With PBEsol, we obtain for WMoAl10 (P312) (ε_[11-20] = -1%, uniaxial) a volume of 15.1 Å³/atom. With r2SCAN, we obtain for Li2ScSbS4 (C2/m) a volume of 19.1 Å³/atom. Calculations on MgSc (Pm-3m) with r2SCAN yield a volume of 23.3 Å³/atom. Calculations on CrNbC2 (P4/mmm) with revPBE yield a volume of 10.4 Å³/atom. With PBE, we obtain for NiHgF3 (Pm-3m) a volume of 13.7 Å³/atom. With PBE, we obtain for CdZn4Se5 (I-4m2) (biaxial ε∥ = +2.4%, (001) plane) a volume of 25.2 Å³/atom. Calculations on SiPN3 (Amm2) with LDA yield a volume of 10.7 Å³/atom. With PBEsol, we obtain for Sc2AlBi3 (P-6m2) a volume of 26.6 Å³/atom.